{"compound": "TaFe2Sn", "space_group": "Fm-3m", "system": "neutral tin-site vacancy, cell size N_atoms = 32", "method": "r2SCAN", "remark": "not the ground state", "electronic density of states near the Fermi level (within about 0.4 eV) [states/eV per atom]": 0.573, "spin polarization near the Fermi level [%]": -39.46, "cell spin magnetic moment [μ_B]": 32.04, "max. atomic spin moment ms [μ_B]": 2.839}
{"compound": "Ta3WTi2C6", "space_group": "P-1", "method": "PBEsol", "electronic density of states near the Fermi level (within about 0.4 eV) [states/eV per atom]": 0.333}
{"compound": "BaSrPd2Zn2", "space_group": "P-3m1", "system": "neutral palladium-site vacancy, cell size N_atoms = 24", "method": "r2SCAN", "electronic density of states near the Fermi level (within about 0.4 eV) [states/eV per atom]": 0.436}
{"compound": "Ba3Mg2Al7", "space_group": "R-3m", "system": "substitutional mercury impurity at the aluminum site (6-fold site), substituted fraction x = 1/28", "method": "optB86b-vdW", "electronic density of states near the Fermi level (within about 0.4 eV) [states/eV per atom]": 0.478}
{"compound": "MgTaPd6", "space_group": "P4/mmm", "system": "In substituting for Mg, 1 in 4", "method": "HSE06", "electronic density of states near the Fermi level (within about 0.4 eV) [states/eV per atom]": 0.188}
{"compound": "Ca2Cu3Ga", "space_group": "P63/mmc", "system": "neutral calcium-site vacancy, cell size N_atoms = 36", "method": "HSE06", "electronic density of states near the Fermi level (within about 0.4 eV) [states/eV per atom]": 0.356}
{"compound": "NbSnS2Se2", "space_group": "C2/m", "method": "r²SCAN+rVV10", "electronic density of states near the Fermi level (within about 0.4 eV) [states/eV per atom]": 0.310}
{"compound": "Zr4CO", "space_group": "Pnc2", "system": "neutral interstitial oxygen, cell size N_atoms = 24", "method": "r²SCAN+D3(BJ)", "electronic density of states near the Fermi level (within about 0.4 eV) [states/eV per atom]": 0.595}
{"compound": "TiNb3S8", "space_group": "P-3m1", "method": "rev-vdW-DF2", "electronic density of states near the Fermi level (within about 0.4 eV) [states/eV per atom]": 0.504, "excess enthalpy over a mechanical mixture of P-3m1 TiS2 and P-3m1 NbS2 [meV/atom]": 1.104}
{"compound": "Nb10Si6C", "space_group": "P-31m", "system": "neutral C interstitial, 34-atom cell", "method": "PBEsol", "electronic density of states near the Fermi level (within about 0.4 eV) [states/eV per atom]": 0.484}
{"compound": "Mo3N2", "space_group": "C2/c", "system": "neutral interstitial molybdenum, cell size N_atoms = 30", "method": "r²SCAN+SOC", "electronic density of states near the Fermi level (within about 0.4 eV) [states/eV per atom]": 0.491}
{"compound": "SnSTe", "space_group": "I41md", "system": "Se substituting for Te, 1 in 8", "method": "r2SCAN", "electronic density of states near the Fermi level (within about 0.4 eV) [states/eV per atom]": 0.275}
{"compound": "Mn6GeGa", "space_group": "Amm2", "method": "optB88-vdW", "electronic density of states near the Fermi level (within about 0.4 eV) [states/eV per atom]": 1.219, "spin polarization near the Fermi level [%]": 31.42, "max. atomic spin moment ms [μ_B]": 1.568}
{"compound": "Ti2MoCu", "space_group": "Fm-3m", "system": "neutral molybdenum on the titanium site, cell size N_atoms = 32", "method": "HSE06", "electronic density of states near the Fermi level (within about 0.4 eV) [states/eV per atom]": 0.652}
{"compound": "ScHfPt4Si2", "space_group": "Amm2", "system": "neutral hafnium on the platinum site (site 2 of 2), cell size N_atoms = 32", "method": "optB88-vdW", "electronic density of states near the Fermi level (within about 0.4 eV) [states/eV per atom]": 0.386}
{"compound": "Ta3NbMo4", "space_group": "P4/mmm", "system": "substitutional titanium impurity at the niobium site, substituted fraction x = 1/4", "method": "r²SCAN+SOC", "electronic density of states near the Fermi level (within about 0.4 eV) [states/eV per atom]": 0.782}
{"compound": "Mg2Y3Ag", "space_group": "P4/mmm", "method": "HSE12s", "electronic density of states near the Fermi level (within about 0.4 eV) [states/eV per atom]": 0.763}
{"compound": "Y3Au3Ag3In2Ga", "space_group": "Imm2", "method": "WC", "electronic density of states near the Fermi level (within about 0.4 eV) [states/eV per atom]": 0.363}
{"compound": "SrYPb6", "space_group": "Fm-3m", "system": "neutral strontium-site vacancy, cell size N_atoms = 32", "method": "PBEsol", "electronic density of states near the Fermi level (within about 0.4 eV) [states/eV per atom]": 0.466}
{"compound": "Hf3Ni2Si2Ge2", "space_group": "Cm", "method": "PBEsol", "electronic density of states near the Fermi level (within about 0.4 eV) [states/eV per atom]": 0.382, "excess enthalpy over a mechanical mixture of C2/m Hf3Ni2Si4 and C2/m Hf3Ni2Ge4 [meV/atom]": 9.359}
{"compound": "HfTa", "space_group": "Pm-3m", "method": "LDA (VWN)", "electronic density of states near the Fermi level (within about 0.4 eV) [states/eV per atom]": 1.692}
{"compound": "La6In2O", "space_group": "Fm-3m", "method": "HSE06", "electronic density of states near the Fermi level (within about 0.4 eV) [states/eV per atom]": 0.752}
{"compound": "Nb3Si2", "space_group": "P4/mbm", "system": "substitutional tin impurity at the silicon site, substituted fraction x = 1/12", "method": "HSE06", "electronic density of states near the Fermi level (within about 0.4 eV) [states/eV per atom]": 0.440}
{"compound": "Sc2FeCo3", "space_group": "R-3m", "method": "r²SCAN+rVV10", "electronic density of states near the Fermi level (within about 0.4 eV) [states/eV per atom]": 0.688, "spin polarization near the Fermi level [%]": -43.54, "max. atomic spin moment ms [μ_B]": 2.596}
{"compound": "A15 Ta3Au", "space_group": "Pm-3n", "system": "Hf substituting for Ta, 1 in 24", "method": "r2SCAN", "remark": "doubtful: the average over energy may be far from the value at the Fermi level itself, and can even change the other way", "electronic density of states near the Fermi level (within about 0.4 eV) [states/eV per atom]": 1.042}
{"compound": "CoCu5Sn6", "space_group": "R-3", "method": "r2SCAN", "electronic density of states near the Fermi level (within about 0.4 eV) [states/eV per atom]": 0.429}
{"compound": "UMoB4", "space_group": "Cmmm", "system": "substitutional tantalum impurity at the uranium site, substituted fraction x = 1/4", "method": "LDA", "electronic density of states near the Fermi level (within about 0.4 eV) [states/eV per atom]": 0.668, "max. atomic spin moment ms [μ_B]": 0.000}
{"compound": "MgLaNi2Si2", "space_group": "C2/m", "system": "substitutional cobalt impurity at the nickel site, substituted fraction x = 1/8", "method": "r²SCAN+rVV10", "electronic density of states near the Fermi level (within about 0.4 eV) [states/eV per atom]": 0.577}
{"compound": "Mg3Ir2Cu", "space_group": "C2/m", "system": "substitutional gold impurity at the iridium site, substituted fraction x = 1/8", "method": "vdW-DF-cx", "electronic density of states near the Fermi level (within about 0.4 eV) [states/eV per atom]": 0.290}
{"compound": "CrFeCo2", "space_group": "P4/mmm", "system": "neutral cobalt-site vacancy, cell size N_atoms = 32", "method": "r²SCAN+rVV10", "remark": "doubtful: the run may have ended in a false, metastable or unconverged electronic or spin state", "electronic density of states near the Fermi level (within about 0.4 eV) [states/eV per atom]": 0.882, "spin polarization near the Fermi level [%]": -8.82, "cell spin magnetic moment [μ_B]": 42.29, "max. atomic spin moment ms [μ_B]": 2.932}
{"compound": "NbIr8", "space_group": "I4/mmm", "system": "neutral niobium on the iridium site (next to 11 Ir and 1 Nb), cell size N_atoms = 27", "method": "PBEsol", "electronic density of states near the Fermi level (within about 0.4 eV) [states/eV per atom]": 0.890}
{"compound": "Cu6InSn", "space_group": "P-6m2", "method": "r2SCAN", "electronic density of states near the Fermi level (within about 0.4 eV) [states/eV per atom]": 0.276}